an In vacancy near the interface of pseudomorphic In0.5Ga0.5As on InP(001), 6.7 Å into the InP from interface 1, at a site bonded to 4 P; HSE06 (remark: one site in one model; one charge is only metastable; the defect moves or rebonds away from this site; this method missed its lab check; includes rebonding); vertical transition level relative to the valence band maximum of In0.5Ga0.5As, q = +2 → +1 0.34 eV; reorganization energy in the final charge state, q = +2 → +1 0.83 eV; 1D configuration coordinate offset ΔQ, charge states +2/+1 25.1 amu^½ Å
amorphous InGaZnO4 slab bearing 6.9 OH per square nanometer of surface, band of the bend of OH bonded to In and Zr (the 2nd highest in wavenumber of 3 such; one mode per cell) at the reacting site after the step O-ZrCl3* + H2O → O-ZrCl2(OH)* + HCl (earlier: ZrCl4 binds at O-H and loses Cl as HCl), simulation cell of 1.2 nm²; PBEsol (remark: not checked against measurements; one small patch, and a learned potential made the glass; other bonds also changed, which the equation doesn't show; the product may have lower forms; rough, from few k-points); IR intensity per cell summed over both in-plane directions 14 km/mol
cubic Si (elemental silicon) (Fd-3m), Be dopant at an Si lattice site, 1/2⟨110⟩{001} Lomer edge dislocation,, Burgers vector 1/2⟨110⟩, line along ⟨110⟩, glide plane (001), core structure: 5/7 ring, one defect per 15.4 Å of line; HSE06 on r2SCAN geometries (remark: the same calculation in r2SCAN missed its lab check; the crystal between the cell's cores is strongly sheared); binding energy to the dislocation in charge state -2 (positive = attractive) 0.64 eV; binding energy to the dislocation in charge state 0 (positive = attractive) 1.17 eV
Ir(C2H4)2(acetylacetonato) complex on Ir(211) pre-dosed with 4.4 Al per nm², 1.82 nm² cell, acac: acetylacetonate; rev-vdW-DF2 (remark: an adsorbed state may be short-lived); d_Ir–O of the adsorbed species 2.18 Å
MoF5 adsorbed on Mo(110) precovered with 7.1 CH3 per nm², 1.12 nm² cell; r2SCAN+rVV10//rev-vdW-DF2 (remark: the same calculation in rev-vdW-DF2 missed its lab check on clean surfaces; the layer rearranges into a higher form than its reference, and a lower one may exist); energy of adsorption (negative = exothermic) -3.20 eV
gaseous Mo(iPrCp)H, name: hydrido(isopropylcyclopentadienyl)molybdenum; binary-encounter-Bethe (BEB) theory on G0W0 levels//ωB97X-D3(BJ) (remark: not checked against measurements; a ground state's spin is unsure); total electron-impact ionization cross section at 8 eV 0.602 Å²; total electron-impact ionization cross section at 10 eV 1.83 Å²; total electron-impact ionization cross section at 12 eV 3.60 Å²; total electron-impact ionization cross section at 15 eV 6.91 Å²; total electron-impact ionization cross section at 20 eV 12.9 Å²; total electron-impact ionization cross section at 30 eV 21.2 Å²
TiN (100) (bare starting surface, added oxygen coverage 8.4 nm⁻²), recoil ejection of Ti from the surface, outward normal kick of 19.31 eV, Ti site with 1 Ti-N and 4 Ti-O bonds to the surface, 0.25 Å down from the uppermost atom, 0.71 nm² surface cell at 0 K, one trajectory; r2SCAN molecular dynamics; normal translational energy E_n of Ti at time 62.88 fs 2.72 eV; normal translational energy E_n of Ti at time 79.63 fs 2.03 eV; normal translational energy E_n of Ti at time 96.47 fs 1.66 eV; normal translational energy E_n of Ti at time 116.12 fs 1.41 eV
θ-Al2O3 (C2/m), Ga on Al's site next to N on O's site, charge 0, spin 1/2, on the Al site with 4 O at a mean 1.77 Å and the O site with 3 Al at a mean 1.79 Å, about C1 symmetry, nucleus: Al with 5 O at 1.88 to 2.02 Å and 1 N at 1.90 Å, 1.9 Å from the atom with the most spin; PBEsol on HSE06 geometries (remark: the isotropic part lacks core polarization); isotropic ²⁷Al HFCC -26.5 MHz; axial part b of the aluminum-27 hyperfine interaction (A∥ = A_iso + 2b) 0.83 MHz
indium zinc oxide (amorphous, 1 In per 2 Zn), O atom (neighbours Zn at 2.00 Å (which has 3 O), Zn at 2.02 Å (4 O), In at 2.11 Å (4 O), In at 2.31 Å (6 O); 2.66 Å from the defect) at an O vacancy (charge 0; the missing O was bonded to 2 In and 2 Zn; nearest metals In at 1.8 Å, Zn at 1.8 Å, Zn at 2.5 Å, In at 2.7 Å and Zn at 3.1 Å); r2SCAN with a full core hole (remark: such values missed their lab check; a learned potential made the glass); O K-edge XAS onset shift vs. the same atom in the defect-free structure -0.42 eV; O K-edge absorption centroid shift relative to the same atom without the defect -0.20 eV
cubic C (carbon) (Fd-3m), zinc in an interstitial position; r2SCAN with HSE06 band edges (remark: a lower state may be missing); most positive thermodynamically stable charge state 2 e
amorphous Ga2O3, Ga atom (bonded to 5 O at 1.87 to 1.98 Å) (the lower in coupling of 2 such), defect-free, quenched sample 6; r2SCAN with semicore states (remark: such values missed their lab check; a learned potential made the glass); C_Q(⁷¹Ga) -16.1 MHz
hexagonal La2O3 with a bare (0001) surface, F atom (bonded to 3 La of the surface) of reacted HF (split into F (on La) and H (on O)), areal coverage of 0.83 per square nanometer; r2SCAN+rVV10 (remark: other products may be lower); minimum F–La bond distance to the substrate 2.48 Å; maximum F–La bond distance to the substrate 2.92 Å; Δz above the uppermost heavy atom of the adsorbate-free surface 0.9 Å
the reaction Si3H8* + Br* → SiH3SiH2SiH2* + HBr* on Si-terminated NbSi2(10-12) precovered with 6.5 Br per nm², 1.53 nm² cell; rev-vdW-DF2 (remark: not checked against measurements; the surface itself rearranges; an adsorbed state may be short-lived); reaction energy for separately adsorbed reactants and products 0.44 eV
clean (111) surface of rhodium, O atom (bonded to C; O-C 1.15 Å; one of 2 alike) of intact adsorbed dicobalt hexacarbonyl tert-butylacetylene, areal coverage of 1.01 per square nanometer; PBEsol ΔSCF on r2SCAN+rVV10 geometries (remark: not checked against measurements; partly dissociated, with a bond stretched by over 18%; at best metastable, as a reacted form is lower; a charge-transfer final state, so the main line may lie higher); ΔE_B(O 1s) + Φ(adsorbate-free surface), relative to gaseous Co2(CO)6(HC≡CtBu), O bonded to C -2.11 eV
Ni at the coincidence interface of Mo(110) with Ti(0001), one solute atom per 1.05 nm², matched at 15:14 surface cells, rotated by 0.4°, Ti strained by 1.4% and -0.6%; RPBE (remark: not checked against measurements; an idealized interface, with no sites tried inside the Ti; the partner has distorted; may depend strongly on the coverage); solute binding energy at the most stable site relative to a substitutional site in bulk Mo, negative if bound -1.70 eV
SiC (F-43m), V on Si's site at the Si core of the Lomer edge dislocation, Burgers vector 1/2⟨110⟩, line along ⟨110⟩, glide plane (001), core structure: 5/7 ring, one defect per 12.3 Å of line; dielectric-dependent r2SCAN hybrid on r2SCAN geometries (remark: the same calculation in r2SCAN missed its lab check in Si; the crystal between the cell's cores is strongly sheared); segregation energy from the bulk (charge state +1) to the dislocation core (charge state 0), Fermi level at mid-gap, sign chosen so that positive means attraction 1.08 eV
reaction Cu(hfac)(cod)* → Cu(CF3C(O)CC(CF3)O)(cod)* + H* on Al-terminated θ-CuAl2(001) precovered with 1.6 CH3CH(CH2)CH3 per nm², 1.83 nm² cell, cod: 1,5-cyclooctadiene, hfac: hexafluoroacetylacetonate; optB88-vdW//rev-vdW-DF2 (remark: the same calculation in rev-vdW-DF2 missed its lab check on clean surfaces' barriers; the surface itself rearranges; an adsorbed state may be short-lived; it may split as it lands; the layer has a lower arrangement that the search missed; the layer rearranges into a lower form than its reference); E_a from the adsorbed reactant 2.17 eV
baddeleyite-type hafnium dioxide, complex of a lanthanum substitutional on hafnium and an oxygen-site vacancy, ground-state configuration in each charge state; HSE06 (remark: not checked against measurements); charge-state +1 relaxation volume, Fermi level pinned to the valence band edge 8.4 Å^3; defect relaxation volume in charge state +1 at E_F = E_CBM 8.4 Å^3; strain derivative of the defect formation energy, dE_f/dε, for biaxial tension in the (001) plane, q = +1, E_F at the VBM -130 meV/%; strain coefficient of the formation energy for uniaxial stress along [100], tension positive, charge state q = +1, E_F = VBM -7 meV/%
the reaction Al(CH3CH(CH2)CH3)3* → Al(CH3CH(CH2)CH3)2* + CH3CH(CH2)CH3* on Al/Ni-terminated NiAl(110) precovered with 1.8 dmap per nm², 1.64 nm² cell, dmap: 1-dimethylamino-2-propoxide; optB88-vdW//rev-vdW-DF2 (remark: the same calculation in rev-vdW-DF2 missed its lab check on clean surfaces' barriers; the layer rearranges into a higher form than its reference, and a lower one may exist; the search may have missed a lower arrangement of the layer; any barrier to entering the layer is left out); apparent activation barrier, referenced to the gas-phase reactant -0.41 eV
Pt_2/β-Si3N4(10-10), NH2 density 4.5 nm⁻², NH density 4.5 nm⁻², putative global minimum, unreacted with the surface; r2SCAN+rVV10 (remark: this method missed its lab check; an atom lies within the surface; may include a change of the surface itself; a lower flat form between the capping groups may have been missed); −E_form per atom of the adsorbed cluster, relative to isolated adatoms (positive = stable) 0.66 eV; detachment energy of one atom to an isolated adatom 1.31 eV
H diffusion along the Σ13 (320)[001] symmetric tilt grain boundary in fcc Cu; PBEsol (remark: the same calculation in r2SCAN missed its lab check); energy of substitutional H above the most favourable H configuration there 0.28 eV; interstitial H energy relative to the most stable H site there 0.00 eV
amorphous Ga-Zn oxide (Ga:Zn = 2:1), O atom (neighbours Ga at 1.85 Å (which has 4 O), Ga at 1.87 Å (3 O), Zn at 2.15 Å (5 O); 3.6 Å from the defect) at an O vacancy holding one H (charge 0; as H on metal; the missing O was bonded to 2 Ga and 1 Zn; nearest metals Ga at 1.8 Å, Ga at 1.9 Å, Zn at 3.3 Å, Ga at 3.3 Å and Ga at 3.3 Å); HSE06 on r2SCAN geometries (remark: not checked against measurements; a learned potential made the glass; the structure isn't a minimum in HSE06; it may ionize in a larger cell; this form is never the stable one in HSE06); A_iso(¹⁷O) -68.5 MHz; principal ¹⁷O hyperfine coupling constant of smallest magnitude -54.5 MHz; intermediate-magnitude principal value of the ¹⁷O hyperfine tensor -55.5 MHz; principal ¹⁷O hyperfine coupling constant of largest magnitude -95.6 MHz
Al(CH3)2Cl* → Al(CH3)Cl* + CH3* on I-precovered, Al-terminated Al3Ti(110) (6.4 I/nm²), A = 1.4 nm²; harmonic transition-state theory on r2SCAN+rVV10//rev-vdW-DF2 (remark: the same calculation in rev-vdW-DF2 missed its lab check on clean surfaces' barriers; the layer has a lower arrangement that the search missed; the barrier may be too high, as the path starts above the reactants' lowest state; the surface itself rearranges; counts from the reactant's rearranged layer; the top may be too high, as its layer is in a higher form than the reactant's; DFT didn't follow the whole path; may be too fast, as any rise to the separated fragments isn't counted); log10 of the reactive sticking coefficient at 300 °C, neglecting site blocking by the layer -18.5
amorphous indium gallium zinc oxide with an atomic ratio of In:Ga:Zn = 2:1:2, O atom (neighbours Ga at 1.98 Å (which has 5 O), Zn at 2.00 Å (4 O), In at 2.10 Å (5 O), Zn at 2.13 Å (5 O)), quenched, defect-free, sample ID 6, 1 eV broadening applied, energy calibrant: measured ZnO peak; r2SCAN with half a core hole (remark: such values missed their lab check; a learned potential made the glass); leading-edge position of the O K-edge XAS at σ_abs = 0.25 Mb 531.63 eV; center of gravity of the O K-edge absorption from 528 to 548 eV 538.90 eV; O K-edge NEXAFS peak position (1st of 2) 535.4 eV; O K-edge XAS peak position (peak 2 of 2) 540.1 eV
S substituted for the threefold-coordinated N of a dangling bond backed by three Ga, near the interface of SiO2 with the polar faces of Al0.25Ga0.75N, d = 1.1 Å into Al0.25Ga0.75N, interface 2: N-polar Al0.25Ga0.75N(000-1)/SiO2; TASK (remark: one site in one model; the defect moves or rebonds away from this site; the same calculation in HSE06 missed its lab check); thermodynamic charge transition level ε(+2/0) referenced to the Al0.25Ga0.75N valence band maximum 0.54 eV
initially adsorbate-free CoSi2(111) with an outermost Si-Co-Si trilayer, bearing 12.8 adsorbed O atoms per nm², reaction 1/2 O2(g) → O(surface), cell area 1.10 nm²; r2SCAN+rVV10 (remark: not checked against measurements; a rebuilt layer, which a real surface needn't reach); mean reaction energy between zero coverage and this coverage -4.14 eV; mean energy change of the reaction on going from 8.2 nm⁻² to this coverage -4.60 eV
V2N (P-31m), Mn on N's site, the lowest of the inequivalent sites, rich limits set by the pure elements or spontaneous vacancies, ignoring other compounds; optB86b-vdW on r2SCAN geometries (remark: not checked against measurements); solution energy of Mn under V-rich conditions, relative to bulk Mn 2.48 eV; solution energy of Mn under N-rich conditions, relative to bulk Mn 5.77 eV
amorphous indium gallium zinc oxide with an atomic ratio of In:Ga:Zn = 2:3:1, O atom (bonded to 1 In and 2 Ga; 3.73 Å from the defect) at an O vacancy (charge 0; the missing O was bonded to 1 In, 1 Ga and 1 Zn; nearest metals In at 1.8 Å, Ga at 2.0 Å, Zn at 2.2 Å, In at 3.3 Å and In at 3.5 Å); r2SCAN (remark: not checked against measurements; a learned potential made the glass; includes a lasting rearrangement of the glass; with the core hole its sign may differ); initial-state contribution to the O 1s binding energy shift from the average over O atoms in the defect-free film 0.14 eV; initial-state ΔBE(O 1s) vs. the same atom without the defect 0.13 eV
hydroxylated anatase TiO2(001) at a terminal OH coverage of 4.7 nm⁻², intact adsorbed acetylacetone (enol), areal coverage of 0.78 per square nanometer; r2SCAN on r2SCAN+rVV10 geometries (remark: the real surface's full reconstruction is left out); change in vacuum level on adsorption (after minus before) -0.96 eV
InP (F-43m), ordered alloy with B on 1 of 8 In sites, neutral In7BP8 cell of symmetry F-43m, in tension along [111], other stresses relaxed; HSE06 on r2SCAN geometries (remark: not checked against measurements; a rough estimate, from a coarse k-mesh; the structure may change to another form before the highest stress; earlier instabilities weren't tested); ideal tensile strength estimated at the r2SCAN peak strain 10.8 GPa
an O vacancy with added N near the interface of amorphous SiO2 on amorphous InGaZnO4, 3.1 Å into the amorphous InGaZnO4 from interface 2; r2SCAN (remark: one site in one model; shallow levels aren't counted; the passivant doesn't stay bonded at the defect; includes a wider rearrangement of the stack; a more oxidized form may be more stable; its depth differs with its charge); thermodynamically stable charge state with E_F at the valence band maximum of amorphous InGaZnO4 5 e; stable charge state with the Fermi level at the conduction band minimum of a-InGaZnO4 -1 e
Ca4Zr3O10 member of the Ruddlesden-Popper homologous series, (001)-oriented film under -2% biaxial strain, space group P21/c, axes of the ideal Ruddlesden-Popper cell with a ≤ b, single domain, 0 K, constant strain; PBEsol (remark: not checked against measurements; the Ruddlesden-Popper cell can't hold tilts that may lower it); avg. static dielectric constant κ 31.8; static out-of-plane permittivity 39.4; zero-frequency relative permittivity along a 27.9; b-axis static k value 27.9; ε_c(0) 39.4